DFT results

[r2SCAN meta-GGA] AuZn₅(100) in P2₁/m, No. 11, film thickness 7.7 Å: mean distance to the nearest neighbour = 2.639 Å, distance between the film's outermost nuclei = 5.750 Å, shortest distance between two atoms = 2.609 Å
[HSE06 hybrid DFT] SrVZnF₆(112̄0) in P312, No. 149, film thickness 8.1 Å: mean distance to the nearest neighbour = 2.048 Å, distance between the film's outermost nuclei = 7.314 Å, shortest distance between two atoms = 1.912 Å
[r2SCAN meta-GGA] Ti₄Rh₅Al(110) in P4/mmm, No. 123, film thickness 8.2 Å: mean distance to the nearest neighbour = 2.579 Å, distance between the film's outermost nuclei = 6.648 Å, shortest distance between two atoms = 2.503 Å
[DFT (PBEsol)] TiAu₂Al, slab model of the (110) surface, t ≈ 9 Å, outermost Al atoms replaced with Tl: mean distance to the nearest neighbour = 2.703 Å, height between the outermost atoms = 8.135 Å, distance from a replaced site to the nearest atom of the rest of the film = 3.006 Å
[r2SCAN meta-GGA] Cu₄As(110) in I4/m, No. 87, film thickness 4.1 Å: mean distance to the nearest neighbour = 2.466 Å, distance between the film's outermost nuclei = 2.803 Å, shortest distance between two atoms = 2.441 Å
[r2SCAN meta-GGA] CaY₂Cu(110) in P4/mmm, No. 123, film thickness 7.4 Å: mean distance to the nearest neighbour = 3.078 Å, distance between the film's outermost nuclei = 5.455 Å, shortest distance between two atoms = 2.814 Å
[HSE06 hybrid DFT] SrW₂O₆(010) in C2/m, No. 12, film thickness 13.2 Å: mean distance to the nearest neighbour = 1.925 Å, distance between the film's outermost nuclei = 12.65 Å, shortest distance between two atoms = 1.760 Å
[r2SCAN meta-GGA] RbK2PtO4 in I-4m2, (100) surface, 9.5 Å film: mean distance to the nearest neighbour = 2.182 Å, distance between the film's outermost nuclei = 8.510 Å, shortest distance between two atoms = 1.838 Å
[DFT (PBEsol)] BaAu(100) in Pnma, No. 62, film thickness 16.5 Å: mean distance to the nearest neighbour = 3.144 Å, distance between the film's outermost nuclei = 15.21 Å, shortest distance between two atoms = 3.005 Å
[r2SCAN meta-GGA] PbNbF₆(001) in Fm3̄m, No. 225, film thickness 8.8 Å: mean distance to the nearest neighbour = 2.007 Å, distance between the film's outermost nuclei = 7.790 Å, shortest distance between two atoms = 1.863 Å
[r2SCAN meta-GGA] LaNi₃Si₂(101̄0) in P6₃/mmc, No. 194, film thickness 3.4 Å: mean distance to the nearest neighbour = 2.351 Å, distance between the film's outermost nuclei = 2.003 Å, shortest distance between two atoms = 2.236 Å
[r2SCAN meta-GGA] Nb₃W₄Mo(110) in P4mm, No. 99, film thickness 6.7 Å: mean distance to the nearest neighbour = 2.713 Å, distance between the film's outermost nuclei = 4.654 Å, shortest distance between two atoms = 2.646 Å
[r2SCAN meta-GGA] HfAsP(100) in P4/nmm, No. 129, film thickness 14.3 Å: mean distance to the nearest neighbour = 2.630 Å, distance between the film's outermost nuclei = 12.82 Å, shortest distance between two atoms = 2.437 Å
[r2SCAN meta-GGA] Ni₃Cu₂Ga(100) in Cmmm, No. 65, film thickness 11.0 Å: mean distance to the nearest neighbour = 2.438 Å, distance between the film's outermost nuclei = 9.254 Å, shortest distance between two atoms = 2.389 Å
[HSE06 hybrid DFT] calcium silicon nitride(110) in I4̄2d, No. 122, film thickness 9.2 Å: mean distance to the nearest neighbour = 1.870 Å, distance between the film's outermost nuclei = 8.085 Å, shortest distance between two atoms = 1.637 Å
[HSE06 hybrid DFT] HgZn₄Se₂Te₃(112̄0) in R3m, No. 160, film thickness 6.3 Å: mean distance to the nearest neighbour = 2.546 Å, distance between the film's outermost nuclei = 5.150 Å, shortest distance between two atoms = 2.408 Å
[DFT (PBEsol)] Cr2Rh3Zn in P4/mmm, (110) surface, 4.2 Å film: mean distance to the nearest neighbour = 2.472 Å, distance between the film's outermost nuclei = 2.436 Å, shortest distance between two atoms = 2.420 Å
[DFT (PBEsol)] Mn₃Fe₄(110) in C2/m, No. 12, film thickness 11.4 Å (remark: doubtful): mean distance to the nearest neighbour = 2.349 Å, distance between the film's outermost nuclei = 10.71 Å, shortest distance between two atoms = 2.288 Å
[r2SCAN meta-GGA] Y₆BS₅(010) in C2/m, No. 12, film thickness 11.6 Å: mean distance to the nearest neighbour = 2.638 Å, distance between the film's outermost nuclei = 9.867 Å, shortest distance between two atoms = 2.458 Å
[HSE06 hybrid DFT] Cs₂SrSn₂Se₄(010) in C2/m, No. 12, film thickness 4.2 Å: mean distance to the nearest neighbour = 2.817 Å, distance between the film's outermost nuclei = 3.826 Å, shortest distance between two atoms = 2.553 Å
[r2SCAN meta-GGA] Ir₂InO₆(112̄0) in P3̄1m, No. 162, film thickness 7.7 Å: mean distance to the nearest neighbour = 1.958 Å, distance between the film's outermost nuclei = 7.043 Å, shortest distance between two atoms = 1.849 Å
[r2SCAN meta-GGA] TaCoCuAl(110) in P4mm, No. 99, film thickness 4.0 Å: mean distance to the nearest neighbour = 2.416 Å, distance between the film's outermost nuclei = 2.477 Å, shortest distance between two atoms = 2.349 Å
[r2SCAN meta-GGA] Ru₂Ir₃Co₂(001) in C2/m, No. 12, film thickness 15.6 Å: mean distance to the nearest neighbour = 2.546 Å, distance between the film's outermost nuclei = 14.02 Å, shortest distance between two atoms = 2.491 Å
[r2SCAN meta-GGA] Ti₄AuC₂As(112̄0) in P6̄m2, No. 187, film thickness 6.2 Å: mean distance to the nearest neighbour = 2.171 Å, distance between the film's outermost nuclei = 5.550 Å, shortest distance between two atoms = 1.970 Å